acetylacetonate loss Rh(acac)(CO)2* → Rh(CO)2* + acac* over Rh(211) carrying a preadsorbed H layer of 11.2 per nm², 1.78 nm² cell, acac: acetylacetonate by harmonic transition-state theory on RPBE//rev-vdW-DF2 (remark: may be too fast, as any rise to the separated fragments isn't counted) → log₁₀ of the forward rate constant kf (s⁻¹) at 200 °C 8.6, log₁₀ of the forward rate constant kf (s⁻¹) at 300 °C 9.3, log₁₀ of the forward rate constant kf (s⁻¹) at 400 °C 9.8, log10 of the reactive uptake coefficient at 300 °C, excluding site blocking by the layer -6.3
CH2CCHCC* → CHCCHCC* + H* on the Al-terminated NiAl(100) surface by harmonic transition-state theory on rev-vdW-DF2 (remark: this method missed its lab check on barriers) → log₁₀ of the forward rate constant kf (s⁻¹) at 200 °C 5.6, log₁₀ of the forward rate constant kf (s⁻¹) at 300 °C 7.0, log₁₀ of the forward rate constant kf (s⁻¹) at 400 °C 8.0, lg(k_rev/s⁻¹) at 300 °C, site-normalised, unit coverages 2.7
Al(iPr-amd)I2* → AlI2* + iPr-amd* on the Al-terminated Ni2Al3(10-11) surface, iPr-amd: N,N'-diisopropylacetamidinate by harmonic transition-state theory on r²SCAN+rVV10//rev-vdW-DF2 (remark: the same calculation in rev-vdW-DF2 missed its lab check on barriers; the barrier may be far too high, as the path may not begin at the reactant's lowest pose; only an estimate, as no saddle converged) → log₁₀ of the forward rate constant kf (s⁻¹) at 200 °C 0.6, log₁₀ of the forward rate constant kf (s⁻¹) at 300 °C 3.0, log₁₀ of the forward rate constant kf (s⁻¹) at 400 °C 4.7, lg(k_rev/s⁻¹) at 300 °C, site-normalised, unit coverages -1.2, log10 of the reactive sticking coefficient at 300 °C 0.0
the reaction AlH(Cp)* → AlH* + (Cp)* on Al/Cu-terminated η2-CuAl(001) (axes b < c < a) by harmonic transition-state theory on r²SCAN+rVV10//rev-vdW-DF2 (remark: the same calculation in rev-vdW-DF2 missed its lab check on barriers) → log₁₀ of the forward rate constant kf (s⁻¹) at 200 °C 9.1, log₁₀ of the forward rate constant kf (s⁻¹) at 300 °C 9.7, log₁₀ of the forward rate constant kf (s⁻¹) at 400 °C 10.0, lg(k_rev/s⁻¹) at 300 °C, site-normalised, unit coverages 7.8
the reaction Si(CH3)(CHCH2)* → SiCHCH2* + CH3* on Al/Cu-terminated θ-CuAl2(101) by harmonic transition-state theory on rev-vdW-DF2 (remark: this method missed its lab check on barriers; the surface itself rearranges) → log₁₀ of the forward rate constant kf (s⁻¹) at 200 °C 0.8, log₁₀ of the forward rate constant kf (s⁻¹) at 300 °C 2.9, log₁₀ of the forward rate constant kf (s⁻¹) at 400 °C 4.4
the reaction Ir(EtCp)(cod)* + O* → Ir(cyclo[CCH2CH2CHCHCH2CH2CH])(EtCp)* + OH* on Ir(211) precovered with 7.7 O per nm², 1.82 nm² cell, cod: 1,5-cyclooctadiene by harmonic transition-state theory on RPBE//rev-vdW-DF2 (remark: may be too fast, as any rise to the separated fragments isn't counted) → log₁₀(k1/s⁻¹), forward step, per site with θ = 1 for each adsorbed reactant, T = 200 °C -3.3, log₁₀(k1/s⁻¹), forward step, per site with θ = 1 for each adsorbed reactant, T = 300 °C -0.4, log₁₀(k1/s⁻¹), forward step, per site with θ = 1 for each adsorbed reactant, T = 400 °C 1.6
reaction HCOOH* → HCO* + OH* on Ru(0001) precovered with 1.9 (MeCp) per nm², 1.59 nm² cell by harmonic transition-state theory on r²SCAN+rVV10//rev-vdW-DF2 (remark: the same calculation in rev-vdW-DF2 missed its lab check on clean surfaces' barriers) → log₁₀ of the forward rate constant kf (s⁻¹) at 200 °C 9.3, log₁₀ of the forward rate constant kf (s⁻¹) at 300 °C 9.8, log₁₀ of the forward rate constant kf (s⁻¹) at 400 °C 10.2
dissociation of adsorbed SiFI2 into adsorbed SiFI and I on Si/Ti-terminated C54 TiSi2(131) (a < b < c setting) by harmonic transition-state theory on r²SCAN+rVV10//rev-vdW-DF2 (remark: the same calculation in rev-vdW-DF2 missed its lab check on barriers) → log₁₀ of the forward rate constant kf (s⁻¹) at 200 °C 11.9, log₁₀ of the forward rate constant kf (s⁻¹) at 300 °C 12.0, log₁₀ of the forward rate constant kf (s⁻¹) at 400 °C 12.1, lg(k_rev/s⁻¹) at 300 °C, site-normalised, unit coverages 4.3
the reaction RuCp2* → Ru(Cp)* + (Cp)* on Al-terminated RuAl(100) precovered with 22.3 Ru per nm², 1.61 nm² cell by harmonic transition-state theory on optB88-vdW//rev-vdW-DF2 (remark: the same calculation in rev-vdW-DF2 missed its lab check on clean surfaces' barriers; an adsorbate's ring lies on the surface, and has nearly left its metal; it may split as it lands; the program warned about an electronic state; the search may have missed a lower arrangement of the layer; may be too fast, as any rise to the separated fragments isn't counted) → log₁₀ of the forward rate constant kf (s⁻¹) at 200 °C 12.0, log₁₀ of the forward rate constant kf (s⁻¹) at 300 °C 12.1, log₁₀ of the forward rate constant kf (s⁻¹) at 400 °C 12.2
elementary step HCOOH* → HCOO* + H* over Mo(321) in the presence of 1.2 adsorbed PhEt molecules per nm², 1.67 nm² cell, PhEt: ethylbenzene by harmonic transition-state theory on r²SCAN+rVV10//rev-vdW-DF2 (remark: the same calculation in rev-vdW-DF2 missed its lab check on clean surfaces' barriers) → log₁₀ of the forward rate constant kf (s⁻¹) at 200 °C 8.4, log₁₀ of the forward rate constant kf (s⁻¹) at 300 °C 9.2, log₁₀ of the forward rate constant kf (s⁻¹) at 400 °C 9.7, lg(k_rev/s⁻¹) at 300 °C, site-normalised, unit coverages -4.3
reaction Al(CH3)3* → Al(CH3)2* + CH3* on Al/Sc-terminated Al3Sc(111) precovered with 2.5 (MeCp) per nm², 2.03 nm² cell by harmonic transition-state theory on RPBE//rev-vdW-DF2 (remark: the surface itself rearranges; the layer rearranges into a higher form than its reference, and a lower one may exist; may include a further rebuilding of the surface; the reactant is unbound in this method, so this means little) → log₁₀ of the forward rate constant kf (s⁻¹) at 200 °C -3.7, log₁₀ of the forward rate constant kf (s⁻¹) at 300 °C -1.2, log₁₀ of the forward rate constant kf (s⁻¹) at 400 °C 0.5
CoCl2* → CoCl* + Cl* on I-precovered, Si-terminated CoSi2(111) (6.3 I/nm²), 1.12 nm² cell by harmonic transition-state theory on rev-vdW-DF2 (remark: this method missed its lab check on clean surfaces' barriers; the layer rearranges into a lower form than its reference; the layer has a lower arrangement that the search missed; the saddle has no imaginary mode on a rigid slab; counts from the reactant's rearranged layer; the top may be too high, as its layer is in a higher form than the reactant's) → log₁₀ of the forward rate constant kf (s⁻¹) at 200 °C 3.5, log₁₀ of the forward rate constant kf (s⁻¹) at 300 °C 5.2, log₁₀ of the forward rate constant kf (s⁻¹) at 400 °C 6.4